Simulation summary

CC(O)CO(ads) → CC(C)O(ads) + O(ads) on the Mo(111) surface by RPBE//rev-vdW-DF2 => E_TS − E_IS, with the adsorbed reactant as initial state 0.84 eV
the reaction CH2C(C)CC* → CH2CCC* + C* on Ru(0001) by optB88-vdW//rev-vdW-DF2 (remark: the same calculation in rev-vdW-DF2 missed its lab check) => E_TS − E_IS, with the adsorbed reactant as initial state 1.22 eV